According to DFT (PBEsol), Li on Zn's site in wurtzite ZnO (P63mc) (charge -1) has a radial distance R of the 4 nearest O atoms from Li of 1.97 angstrom and a force constant k of the Li–O stretch (4 nearest O atoms) of 1.5 eV/Å².

According to hybrid DFT (HSE06), a lithium dopant on an indium site in bixbyite In2O3 (Ia-3, cubic) (C2 site of the In sublattice, net charge -2) has a radial distance R of the 2 nearest O atoms from Li of 2.05 angstrom, a 3rd to 4th shortest Li–O interatomic distance of 2.36 angstrom and a d(Li–O) for the 5th–6th nearest O atoms of 2.45 angstrom.

According to DFT (r2SCAN), a lithium dopant on a hafnium site in m-HfO2 (defect charge of -3) has a d(Li–O) to the closest O atom of 1.94 angstrom, a Li–O distance to the 2nd nearest O atom of 2.03 angstrom, a Li–O distance (3rd nearest O atom) of 2.17 angstrom, a separation between lithium and its 4th closest neighboring oxygen atom of 2.30 angstrom, a separation between lithium and its 5th closest neighboring oxygen atom of 2.40 angstrom and a separation between lithium and its 6th closest neighboring oxygen atom of 2.50 angstrom.

At the DFT (r2SCAN) level, a lithium dopant on an indium site in GaInZnO4 (R3m, rhombohedral) (ordered approximant, net defect charge -2 e) shows a radial distance R of the 3 nearest O atoms from Li of 2.24 angstrom and a d(Li–O) for the 4th–6th nearest O atoms of 2.27 angstrom.

At the hybrid DFT (HSE06) level, a lithium dopant on a beryllium site in wurtzite BeO (defect charge of -1) shows a radial distance R of the 3 nearest O atoms from Li of 1.79 angstrom, a force constant k of the Li–O stretch (3 nearest O atoms) of 5.5 eV/Å², a separation between lithium and its 4th closest neighboring oxygen atom of 1.81 angstrom and a Li–O stretching force constant for the 4th nearest O atom of 4.6 eV/Å².